Computed values

When monoclinic cupric dichromate (CuCr2O7) (space group No. 15) is calculated with r2SCAN+U, the heat of formation is -1.43 eV atom⁻¹.
When rhombohedral AuRh3Eu2 (space group No. 166) is calculated with r2SCAN+U, with Eu²⁺ and U = 5 eV, the lowest-lying empty 4f level position calculated with r2SCAN + Hubbard U is 8.8 eV and the uppermost filled 4f level position calculated with r2SCAN + Hubbard U is -1.1 eV.
We ran r2SCAN+rVV10 on trigonal Be2RbF5 (space group No. 157) and found that its D_calc is 3.18 g/cm3, its formation energy ΔE_cp relative to the most competing phases is 12 meV/atom and its E_coh is 5.08 eV atom⁻¹.
When hexagonal RuLuGe (space group No. 189) is calculated with DFT-r2SCAN, the magnetic moment per atom is 0.00 Bohr magnetons per atom.
We ran DFT-PBE on LiSi2N3 (space group Cmc21) and found that its volume is 9.9 Å³ per atom.
When IrP3H3 (space group C2/m) is calculated with DFT-HSE06, the theoretical band gap is 2.20 eV.
When triclinic Nb2ZrBr6 (space group No. 2) (spin-unpolarized) is calculated with r2SCAN+D4, the D_calc is 5.22 g/cm3.
We ran r2SCAN+rVV10 on monoclinic Sc4I3Cl3 (space group No. 8) and found that its magnetic moment per atom is 0.00 Bohr magnetons per atom.
When Ba2ZnO2Br2 (space group C2/m) is calculated with DFT-r2SCAN, the volume is 25.1 Å³ per atom.
We ran r2SCAN+rVV10 on tetragonal NiPuO2(OH)4·2H2O (space group No. 79) and found that its D_calc is 5.14 g/cm3, its formation energy ΔE_cp relative to the most competing phases is 56 meV/atom and its E_coh is 4.20 eV atom⁻¹.
We ran r2SCAN+rVV10 on Cd3AsAt3 (space group Amm2) and found that its theoretical smallest direct gap is 1.01 eV.
When tetragonal MnCoSr2O5 (space group No. 123) is calculated with DFT-r2SCAN (remark: the magnetic order is undecided), the magnetic moment per atom is 0.11 Bohr magnetons per atom.